free-standing (001) slab of polar orthorhombic (Pca21) Hf0.5Zr0.5O2 with 6 cation layers, polar axis c, Hf and Zr in alternate planes, with 2 × (O added as a peroxide) on each face per 26 Å² cell, faces named by its polarization as cut; HSE06 on r2SCAN+rVV10 geometries (remark: not checked against measurements; the film left that phase as it relaxed, and what it became depends on the search; rough, as the bare film leaves this phase); chemisorption energy per O from O2 as a peroxo species on the bare film (negative when favoured) 0.497 eV
wurtzite-structure ZnO with 16.7% of its cation sites occupied by Mg, (0001) layer under equibiaxial strain of +3%, one Zn40Mg8O48 special quasi-random cell, domain-wall-free polarity inversion through the h-BN-like layered structure; HSE06 on r2SCAN+rVV10 geometries; computed bandgap energy (at the transition state) 3.3 eV
reaction AlH3(N(CH3)3)* → AlH2(N(CH3)3)* + H* on Al-terminated θ-CuAl2(001) precovered with 2.2 dmap per nm², 1.83 nm² cell, dmap: 1-dimethylamino-2-propoxide; r2SCAN+rVV10//rev-vdW-DF2 (remark: the same calculation in rev-vdW-DF2 missed its lab check on clean surfaces' barriers; the surface itself rearranges; the saddle has no imaginary mode on a rigid slab); reaction barrier measured from the adsorbed reactant 0.70 eV
amorphous InGaZnO_x (In/Ga/Zn molar ratio 4/2/3), O atom (bonded to 2 In and 2 Zn; 3.60 Å from the defect) at an O vacancy (charge 0; the missing O was bonded to 1 In, 1 Ga and 1 Zn; nearest metals Ga at 1.5 Å, In at 1.7 Å, Zn at 2.3 Å, In at 3.2 Å and Zn at 3.4 Å); r²SCAN (remark: not checked against measurements; a learned potential made the glass; with the core hole its sign may differ); initial-state O 1s core-level shift (CLS) from the mean O binding energy in the defect-free film 0.27 eV; change in the atom's initial-state O 1s binding energy on introducing the defect 0.21 eV
ZnGaInO4 [P2/m], Zn_Ga, Ga and Zn ordered in rows, charge +1, spin 1, about Cs symmetry, nucleus: O with 2 Ga at 1.91 to 2.15 Å and 2 Zn at 1.97 to 2.01 Å, 2.61 Å from the atom with the most spin, mean of 2 alike; HSE (remark: the sign means little, as η is near 1); ¹⁷O nuclear quadrupole coupling e²Qq/h -2.67 MHz; η_EFG 0.91
aq. reaction forming Ga(OH)2(OOH)(H2O) plus Sn(OH)4 from H2O2 plus Sn(OH)3(OGa(OH)2(H2O)), undissociated species, c = 1 mol/L, pure H2O as implicit solvent only; ωB97M-V/SMD//B3LYP-D4 (remark: checked against only a few measurements); free-energy change ΔG from reactants to products at 25 °C 8.4 kJ mol⁻¹; electronic reaction energy 30.5 kJ mol⁻¹
wurtzite AlN with Zn on 16.7% of the cation sites and Hf on 16.7% of the cation sites, stress-free, one quasi-random Al32Zn8Hf8N48 cell; LDA (remark: the same calculation in r2SCAN+rVV10 missed its lab check); basal-plane high-frequency permittivity ε_∞,11, 3 ∥ c 5.47; electronic dielectric constant along [0001] 5.74
wurtzite GaN [P63mc], Ir on Ga's site, net spin 2 μB at charge 0 and 3 μB at charge -1; HSE (remark: from an extrapolated curve; such barriers missed their lab check, and real ones can be far lower); classical barrier for hole capture at charge state -1 (configuration-coordinate diagram) 1.38 eV
clean tungsten (110) surface, reaction Si(OH)(OtBu)3 → Si(OH)(OtBu)2* + OtBu* (Si(OH)(OtBu)3 = tris(tert-butoxy)(hydroxy)silane), lateral cell area: 1.13 nm²; r2SCAN+rVV10 (remark: this method missed its lab check on barriers; crowded by its periodic images); ΔE‡ relative to the separated reactants -1.87 eV
AlN(10-10), with one F on each top Al and one H on each top N, after adsorbing 8.6 HF per nm², lateral cell area of 0.93 nm²; r2SCAN+rVV10 (remark: a rebuilt layer, which a real surface needn't reach); surface-modification-induced change in vacuum level relative to the electrostatic potential at the slab center -1.10 eV
adsorbate-free Co(0001), C atom (in C4H9S; bonded to 2 H and 2 C; one of 2 alike) of reacted BuSH (split into C4H9S (on Co) and H (on Co)), coverage 1.19 × 10¹⁴ cm⁻²; PBEsol ΔSCF on r2SCAN+rVV10 geometries (remark: not checked against measurements; other products may be lower; the hole is probably overscreened in this small cell); core-level C 1s binding-energy shift (relative to C bonded to 2 H and 2 C in gaseous BuSH, 1.52 and 1.53 Å from its heavy neighbours, after adding the adsorbate-free surface's work function) -1.07 eV
BN [F-43m], (H_i–H_i) defect complex, in the q = 0 charge state; r²SCAN; q_Bader(B) averaged over 3 atoms 4.0 Å from the defect center 2.20 e
amorphous SiO2 with 4.1 OH groups/nm², Si atom (in C4H11O2Si; bonded to 2 O and C, and to O of the surface) of the adsorbed product of the step O-Si(nPr)(OMe)2* + H2O → O-Si(nPr)(OH)(OMe)* + MeOH (earlier: Si(nPr)(OMe)3 binds at O-H and loses OMe as MeOH), coverage 0.69 × 10¹⁴ cm⁻²; HSE06 ΔSCF on r2SCAN+rVV10 geometries (remark: its lab check passed, but had no case like this; one small patch, and a learned potential made the glass; the surface is metastable, as it has a lower form; the product may have lower forms); Si 2p3/2 binding energy (referenced to the vacuum level of the adsorbate-free surface, calibrated to one measured line) 107.53 eV; ΔE_B(Si 2p3/2) relative to the substrate line -1.38 eV
elementary step H2* → 2H* on Mo(110) in the presence of 1.1 C6H6* per nm², simulation cell of 1.75 nm² in the surface plane; harmonic transition-state theory on r2SCAN+rVV10//rev-vdW-DF2 (remark: the same calculation in rev-vdW-DF2 missed its lab check on clean surfaces' barriers); decadic logarithm of the forward rate coefficient in s⁻¹ at 200 °C 13.0; decadic logarithm of the forward rate coefficient in s⁻¹ at 300 °C 13.1; decadic logarithm of the forward rate coefficient in s⁻¹ at 400 °C 13.1; log10 of the reverse reaction rate per site in s⁻¹ at unit coverages and 300 °C 3.4; log10(s_r) at 300 °C, with s_r the reactive sticking coefficient without blocking by the layer 0.0
hydroxylated (0001) surface of α-Al2O3 with a bridging OH coverage of 15.3 per nm², ordered monolayer of the aminosilane C8H21NSi (O-H* + R-SiMe2(NMe2) → O-SiMe2R* + HNMe2, R = butyl), packing density 2.56 molecules/nm², 2 per supercell; rev-vdW-DF2 (remark: this kind of calculation missed its lab check; such tilts were far too large); average tail tilt angle from the surface normal 23 degrees
CH3NH* → CH2NH* + H* on the Ni/Si-terminated NiSi(010) surface (lattice parameters b < a < c); rev-vdW-DF2 (remark: the barrier may be too low, as DFT didn't follow the whole path); carbon-hydrogen distance in the activated complex (bond being broken) 1.90 Å; rigid-slab imaginary frequency at the first-order saddle point, given as a positive number 188 cm-1; net charge on the adsorbate at the saddle point (Bader partitioning) -0.84 e; ΔZPE‡ (forward) -0.14 eV
Pt5Ca [P6/mmm]; GGA-PBEsol (remark: not checked against measurements); total Fermi surface area, summed over both spins 26.6 Å⁻²; ⟨v_F⟩ 6.03 ×10⁵ m/s; Fermi-level DOS per atom 0.531 states/(eV atom)
isolated neutral S–Ag atom pair, spin-polarized (unrestricted), lowest state found; scalar-relativistic r2SCAN; N_α − N_β at R = 1.2 Å 1; N_α − N_β at R = 1.3 Å 1; N_α − N_β at R = 1.4 Å 1; N_α − N_β at R = 1.5 Å 1; N_α − N_β at R = 1.6 Å 1; N_α − N_β at R = 1.8 Å 1
polar orthorhombic (Pca21) Hf0.5Zr0.5O2 with Er on 12.5% of the cation sites and compensating vacancies on 3.12% of the O sites, σ = 0, Hf14Zr14Er4O62 SQS (one configuration), homogeneous P reversal through Pbcm, O anions traversing the metal planes; r2SCAN+rVV10 (remark: not checked against measurements); energy barrier for polarization reversal 168.2 meV per formula unit; ΔE(reversed − initial), same dopant site occupancy 21.3 meV per formula unit; ferroelectric polarization P_s along c, half of the total reversal 2P_s 70.4 μC/cm²
the reaction C2H5* → CH3* + CH2* on TiN(100); non-spin-polarized r2SCAN+rVV10//rev-vdW-DF2 in VASP (remark: the same calculation in rev-vdW-DF2 missed its lab check; these minima needn't be the lowest); forward barrier height from the neighboring reactant-side minimum to the saddle point 1.482 eV; E_TS − E(local minimum just after the TS) 0.793 eV
wurtzite AlN with Mg on 25% of the cation sites and Ti on 25% of the cation sites, stress-free, one quasi-random Al24Mg12Ti12N48 cell; HSE (remark: the same calculation in r2SCAN+rVV10 missed its lab check); electromechanical coupling coefficient k_t² 14.9 %
monoclinic HfO2(010) slab contacted on both sides by TiN(001), with a surplus of 3.7 O atoms nm⁻², O atom (bonded to 3 Hf at 2.00 to 2.13 Å; 2.8 Å from the defect's centre; 4.2 Å into the monoclinic HfO2(010) from the electrode's outer plane) at F on O's site (2.0 Å into the monoclinic HfO2(010) from the electrode's outer plane) in a stack; LAK ΔSCF on r2SCAN geometries (remark: atoms' shifts narrowly missed their lab check; one small model of the interface; the shift's zero is unsure by a few tenths of an eV); O 1s core-level binding-energy shift ΔE_B from the mean peak position 3 to 5.5 Å from the metal in monoclinic HfO2(010) with the defect absent -0.04 eV
the gas-phase dissociative electron attachment e⁻ + SiHF2 → SiF2⁻ + H; ωB97M-V//ωB97X-D3(BJ) (remark: not checked against measurements); E_th (thermochemical, 0 K) 1.36 eV
splitting of the silicon model compound Si(SiH3)2(OH)-SiH3 at the Si-Si bond by the HF2⁻ anion in water, 4 additional explicit water molecules, 1 M etchant, associative mechanism; ωB97M-V/C-PCM//B3LYP-D4 (remark: this method missed its lab check; the change with temperature is unreliable); lg(k/s⁻¹) per bond from Eyring theory at 80 °C and c(etchant) = 1 mol/L 0.8
aqueous [Zr(HPO4)(H2PO4)(OH)(H2O)4] complex, pentagonal bipyramidal, singlet, ligand bound by 2 phosphoryl O, protonated at phosphoryl O ×3; ligand, in any protonation state: phosphate; ωB97M-V/SMD//B3LYP-D4 with no outer waters; intrinsic atomic orbital (IAO) charge of the Zr atom 1.76 e; IAO-derived net charge of bound H2PO4 -0.63 e; IAO-derived net charge of bound HPO4 -1.43 e; IAO fragment charge of the hydroxido ligand -0.37 e; mean q_IAO per H₂O ligand 0.17 e; IAO partial charge of the most positively charged hydrogen atom 0.446 e
glassy Ga2O3, Ga atom (bonded to 4 O; 2.69 Å from the defect) at interstitial H (charge +1; as a hydroxyl; nearest metals Ga at 2.4 Å, Ga at 2.5 Å, Ga at 2.6 Å, Ga at 2.6 Å and Ga at 2.7 Å); HSE06 on r2SCAN geometries (remark: such values missed their lab check; a learned potential made the glass); ⁷¹Ga quadrupole coupling constant (C_Q) 12.0 MHz
GaN in the NaCl (B1) structure containing 25% magnesium and 12.5% tantalum on the metal sites, σ = 0, single SQS configuration, Ga30Mg12Ta6N48; r2SCAN+rVV10; mean net Bader charge of Ga 1.72 e; mean net Bader charge of Ta 2.64 e; mean net Bader charge of Mg 1.72 e; mean net Bader charge of N -1.84 e
gas-phase reaction SiCl3OC(CH3)(CHC(CH3)(O)) → CH3C(O)CHCCH2 + SiCl3OH; PBE0-D3(BJ) (remark: not checked against measurements); reaction enthalpy at 298 K 142.2 kJ mol⁻¹; Δ_rS(298 K, 1 bar) 206 J/(mol K)
4H-SiC [P63mc], (H_i–Si_C) defect complex, 4H polytype, charge -1, Cs symmetry, local vibrational mode: the highest of 3, mainly a stretch of Si-H; RPBE at r2SCAN's lattice; harmonic frequency ω 1879 cm-1
otherwise H-passivated Si(110) surface, reaction SiH2CH3* + H* → SiH2* + CH4(g) (elimination from an adsorbed fragment; the group's CH3 leaves with the other site's H) at two bonded surface atoms (Ge-SiH2CH3 and Ge-H), periodic cell with a 1.25 nm² cross section; rev-vdW-DF2//r2SCAN+rVV10 (remark: not checked against measurements); reaction energy (to the separated products, at the best site found) 1.24 eV
Al(CH3CH(CH2)CH3)3 adspecies on the (110) surface of Al/Rh-terminated RhAl; rev-vdW-DF2 (remark: this method missed its lab check; some starts fell apart, so it may be short-lived); adsorption energy (negative values indicate binding) -1.73 eV; E_form (ref. Al(s), CH4(g), H2(g)) 6.08 eV
gas-phase reaction Ru(EtCp)Me(CO)2 → RuMe(CO)2 + EtCp; PBE0-D3(BJ); shortest Ru-C bond length to the leaving ligand in the reactant 2.248 Å; longest Ru-C contact to the leaving ligand before dissociation, in the reactant 2.300 Å; sum of Wiberg-Mayer bond orders to the leaving ligand 1.11; total Bader charge of the departing ligand in the reactant complex -0.19 e; ΔE_elec for dissociation into unrelaxed fragments 507 kJ mol⁻¹